TiCo2Al2 (I4mm), (100)-oriented surface, 11.2 Å thick by r2SCAN -> average nearest-neighbor distance ⟨dNN⟩ 2.454 Å, film thickness measured between the outermost atomic centers 10.14 Å, min. internuclear distance 2.383 Å
La2GeI2 (R-3m), sheet, 3 layers by rev-vdW-DF2 -> average nearest-neighbor distance ⟨dNN⟩ 3.160 Å, thickness excluding van der Waals radii 29.02 Å, average spacing between adjacent layers 10.78 Å
MnFe2CoNi2 (P4mm), (110)-oriented surface, 6.9 Å thick by PBEsol -> average nearest-neighbor distance ⟨dNN⟩ 2.421 Å, film thickness measured between the outermost atomic centers 5.985 Å, min. internuclear distance 2.376 Å
BaAsF (C2/m), (010) surface, 8.9 Å film by r2SCAN -> average nearest-neighbor distance ⟨dNN⟩ 2.542 Å, film thickness measured between the outermost atomic centers 6.434 Å, min. internuclear distance 2.477 Å
lithium azide (LiN3) (R-3m), (11-20)-oriented surface, 9.7 Å thick by r2SCAN -> average nearest-neighbor distance ⟨dNN⟩ 1.409 Å, film thickness measured between the outermost atomic centers 8.184 Å, min. internuclear distance 1.176 Å
Sb2AsSe2 (C2/m), isolated sheet, layer count 2 by HSE06+D3 -> average nearest-neighbor distance ⟨dNN⟩ 2.544 Å, thickness excluding van der Waals radii 8.272 Å, average spacing between adjacent layers 5.511 Å
BaRhO6I (P312), (11-20)-oriented surface, 7.9 Å thick by r2SCAN -> average nearest-neighbor distance ⟨dNN⟩ 1.952 Å, film thickness measured between the outermost atomic centers 7.627 Å, min. internuclear distance 1.760 Å
TaMoS2Se2 (Pmc21), sheet, 1 layer by r2SCAN+D3(BJ) -> average nearest-neighbor distance ⟨dNN⟩ 2.463 Å, thickness excluding van der Waals radii 3.414 Å, lattice parameter along the a axis 3.330 Å, b 5.759 Å